We ran r2SCAN+U on tetragonal cerium manganese plutonium oxide CeMnPuO6 [P4_2nm, No. 102] and found that its DOS effective mass md* of the conduction band is 22 m_e, its CB effective density of states at 300 K is 2.6e+21 cm⁻³, its ΔE to next CB (same spin) is 0.00 eV, its absolute energy difference between the majority- and minority-spin conduction band edges is 0.51 eV, its effective mass of a hole (m*h) is 2.1 m_e and its mh* (DOS) is 1.3 m_e.
When monoclinic Cu2Ag7 intermetallic [C2/m, No. 12] is calculated with r2SCAN, the lightness (L*) is 94, the a* is 0.00, the color parameter b* is 14 and the C* is 14.